{"compound": "Li1 N3 Ta2", "space_group": "No. 62", "method": "r²SCAN", "bulk elastic modulus [GPa]": 237}
{"compound": "Ge23 Hf6 Nb43", "space_group": "No. 6", "method": "r²SCAN", "bulk elastic modulus [GPa]": 179}
{"compound": "matlockite (lead chlorofluoride)", "method": "r2SCAN+rVV10", "bulk elastic modulus [GPa]": 60}
{"compound": "H1 Se1 Zr2", "space_group": "No. 129", "method": "r2SCAN+rVV10", "bulk elastic modulus [GPa]": 101}
{"compound": "As2 Cs1 Ga1 Li1 Na1", "space_group": "No. 57", "method": "r²SCAN", "bulk elastic modulus [GPa]": 21}
{"compound": "WPtSi4", "space_group": "Cmce", "method": "r²SCAN", "bulk elastic modulus [GPa]": 165}
{"compound": "N33 Sc7 Ta1 Ti22 W3", "space_group": "No. 1", "method": "r²SCAN", "bulk elastic modulus [GPa]": 271}
{"compound": "Hf1 Pd2 Zn2", "space_group": "No. 139", "method": "GGA-PBEsol", "bulk elastic modulus [GPa]": 151}
{"compound": "Bi17 Gd1 S1 Se18 Te17", "space_group": "No. 1", "method": "r2SCAN+rVV10", "bulk elastic modulus [GPa]": 28}
{"compound": "B4 K1 O6", "space_group": "No. 148", "method": "r²SCAN", "bulk elastic modulus [GPa]": 50}
{"compound": "Heusler SmAg2In", "method": "r²SCAN", "bulk elastic modulus [GPa]": 83}
{"compound": "FeTeO3", "space_group": "Pnma", "method": "r2SCAN+U", "bulk elastic modulus [GPa]": 77}
{"compound": "Cs1 O2 Pr1", "space_group": "No. 194", "method": "r²SCAN", "bulk elastic modulus [GPa]": 74}
{"compound": "NaAc3CdO6", "space_group": "R-3c", "method": "r²SCAN", "bulk elastic modulus [GPa]": 103}
{"compound": "KC8", "space_group": "Fddd", "method": "r²SCAN", "bulk elastic modulus [GPa]": 111}
{"compound": "Sc7As3Se", "space_group": "P3m1", "method": "r²SCAN", "bulk elastic modulus [GPa]": 65}